Simulation summary

crystal  method  remark  energy change on dissociation at 0 K [eV]
gas-phase fragmentation of the GaHF⁻ anion to H⁻ and neutral GaF  ωB97M-V//ωB97X-D3(BJ)  not checked against measurements  1.76